{"formula": "monoclinic Pd₃Ag₂Au", "sg": "P2₁/m, monoclinic", "xc": "r2SCAN", "average net Bader charge per Pd atom [e]": -0.06, "average net Bader charge per Ag atom [e]": 0.19, "average net Bader charge per Au atom [e]": -0.21}
{"formula": "monoclinic Rb₂BaNpS₄", "sg": "P2/m, monoclinic", "xc": "r2SCAN+rVV10", "volume per atom [Å^3/atom]": 31}
{"formula": "monoclinic TlTaOBr₄", "sg": "C2, monoclinic", "xc": "r2SCAN+rVV10 shifted to the HSE06 gap", "static index of refraction (electronic only)": 2.31, "electronic contribution to the dielectric constant": 5.32, "index of refraction n for 589 nm light": 2.50, "long-wavelength Δn": 0.201, "birefringence at 589 nm": 0.336, "energy at which direct absorption first reaches 1 per micrometre [eV]": 2.60}
{"formula": "orthorhombic La₂TiNbN₅", "sg": "Cmc2₁, orthorhombic", "xc": "r2SCAN", "V_zz(Ti) [×10²¹ V/m²]": 8.08, "electric field gradient asymmetry η at the titanium nucleus": 0.23, "Ti NQCC (absolute value) [MHz]": 48.3, "highest NQR transition frequency for Ti [MHz]": 10.3, "V_zz(Nb) [×10²¹ V/m²]": -8.17, "electric field gradient asymmetry η at the niobium nucleus": 0.87}
{"formula": "monoclinic Y₂Sc₄Au₃C₃", "sg": "C2/c, monoclinic", "xc": "r2SCAN", "Y 4d partial density of states at the Fermi level per eV per Y atom": 0.78, "Sc 3d partial density of states at the Fermi level per eV per Sc atom": 0.74, "Au 5d partial density of states at the Fermi level per eV per Au atom": 0.061, "C 2p partial density of states at the Fermi level per eV per C atom": 0.13}
{"formula": "tetragonal Ba₂TeS", "sg": "P4/mmm, tetragonal", "xc": "r2SCAN+rVV10", "m_n* parallel to the (001) plane [m0]": 0.31, "m_e*[001] [m0]": 0.95}
{"formula": "tetragonal PaNpO₄", "sg": "P4/mmm, tetragonal", "xc": "r2SCAN", "protactinium site moment [μB]": 0.26, "neptunium site moment [μB]": 3.23}
{"formula": "triclinic C₈H₅BrO₄", "sg": "P1̄, triclinic", "xc": "r2SCAN+rVV10 shifted to the HSE06 gap", "energy at which direct absorption first reaches 1 per micrometre [eV]": 4.13, "computed absorption onset energy minus bandgap [eV]": 0.07, "energy at which direct absorption first reaches 10 per micrometre [eV]": 4.17, "optical absorption coefficient for vertical transitions at a wavelength of 589 nm [per μm]": 0.00, "ideal PCE at 0.5 μm absorber thickness (direct transitions only) [%]": 0.0}
{"formula": "orthorhombic SnSbF₅", "sg": "Pbcm, orthorhombic", "xc": "r2SCAN+rVV10", "elastic modulus c11 [GPa]": 35.9, "elastic modulus c12 [GPa]": 15.3, "elastic modulus c13 [GPa]": 19.7, "elastic modulus c22 [GPa]": 43.9, "elastic modulus c23 [GPa]": 18.3, "elastic modulus c33 [GPa]": 59.6}
{"formula": "hexagonal CeRhPb", "sg": "P6̄2m, hexagonal", "xc": "r2SCAN", "V_zz(Pb) [×10²¹ V/m²]": -13.4, "electric field gradient asymmetry η at the lead nucleus": 0.83}
{"formula": "trigonal ErTmO₂(CN₂)", "sg": "P3m1, trigonal", "xc": "HSE06", "remark": "4f levels left out", "computed VBM–CBM gap [eV]": 5.2}
{"formula": "orthorhombic CaPd₆Pt₆", "sg": "Immm, orthorhombic", "xc": "r2SCAN", "CIE L*": 84, "a* (CIELAB colour)": 2, "b* value": 4, "C*": 4}